With r²SCAN, we obtain for Gd3YV4O16 (gadolinium yttrium vanadium oxide) in #21 a mean net atomic charge of Gd from Bader analysis of 2.25 e, a mean net atomic charge of Y from Bader analysis of 2.32 e, a mean net atomic charge of V from Bader analysis of 2.27 e and a mean net atomic charge of O from Bader analysis of -1.13 e.
With r²SCAN, we obtain for Mg2HfSnN4 (magnesium hafnium tin nitride) in #10 an elastic stiffness C44 of 107 GPa, an elastic stiffness C55 of 106 GPa, an elastic stiffness C66 of 149 GPa, an elastic stiffness C15 of 37.8 GPa, an elastic stiffness C25 of -40.0 GPa and an elastic stiffness C35 of 0.1 GPa.
Calculations on Mg2NiIr3Si4 in P-4m2 with r²SCAN yield a perceptual lightness L* of 81, a CIE a* of -2, a CIE 1976 b* coordinate of 0.00 and a C* value in CIELAB color space of 2.
With r2SCAN+rVV10, we obtain for CsFeZrSe3 (cesium iron zirconium selenide) in #11 an energy separation to the next valence band of the same spin of 0.00 eV.
With r²SCAN, we obtain for Sc3Au2Al4 intermetallic in #12 an unscreened intraband plasma energy of 3.50 eV, a lowest principal unscreened plasma frequency of 2.92 eV, a lowest plasmon energy of 13.47 eV, a Q_LSP (−ε′/ε″) at 633 nm of 0.15, a solar absorptance αs (opaque) of 43 % and a T_lum (film thickness 10 nm) of 32 %.
With r²SCAN, we obtain for Mg3Ru2ZnSn3 intermetallic in #189 a number of electrons in occupied 5p states per Sn atom of 3.2 and an occupied Sn 5p band centre relative to EF of -3.53 eV.
Calculations on CaHf2Pd3 in P4/mmm with r²SCAN yield a worst-axis ρ0λ of 23.2 ×10⁻¹⁶ Ω m².
Calculations on CePa3O8 (cerium protactinium oxide) in #166 with r²SCAN yield a nearest-neighbour Pa–O distance of 2.20 Å and a nearest-neighbour Ce–O distance of 2.44 Å.